Calculations on the barrier-top configuration for F diffusion into tetragonal MoSi₂(112) (Si-terminated) (the weakest-bound atom of a 4.8 F atoms/nm² adlayer (4 per cell), others kept on the surface, between its most stable site within 2.15 Å below the surface and that 2.15–4.3 Å deep) with rev-vdW-DF2 yield a perpendicular height of fluorine measured from the outermost atoms of the clean surface of -2.31 Å, a F–Si nearest-neighbour distance of 2.00 Å, a F–Mo nearest-neighbour distance of 2.05 Å and a QTAIM charge of F of -0.90 e.